DFT results

Hf₄N (Pm3̄m), -1.5% uniaxial strain along [001] by PBEsol (remark: without LO-TO splitting) => highest zone-center phonon 546 cm⁻¹
AuIn₂ (Fm3̄m) by CHGNet 0.3.0 (machine-learned potential) (remark: without LO-TO splitting) => highest zone-center phonon 66 cm⁻¹
Sr₂Ru₄Si₃Ge (Amm2), at 7.5 GPa by r2SCAN (remark: without LO-TO splitting) => highest zone-center phonon 429 cm⁻¹
Ag2GaBO4 (I-4), +0.75% biaxial strain in the (001) plane by PBEsol (remark: without LO-TO splitting) => highest zone-center phonon 853 cm⁻¹
As₃PTe₆ (Pm) by rVV10 (remark: without LO-TO splitting) => highest zone-center phonon 247 cm⁻¹
NbGa (Cmcm) by LDA (remark: without LO-TO splitting) => highest zone-center phonon 309 cm⁻¹
InAl₃As₂Sb₂ (R3m), +1.5% biaxial strain in the (0001) plane by PET-OMAD-S (machine-learned potential) (remark: without LO-TO splitting) => highest zone-center phonon 345 cm⁻¹
Sr₂Fe₂OSe₂F₂ (I4/mmm) by r2SCAN (remark: without LO-TO splitting) => highest zone-center phonon 454 cm⁻¹